BaIn2SiTe6 (I422), (100) surface by r2SCAN+rVV10 -> surface energy 0.26 J/m²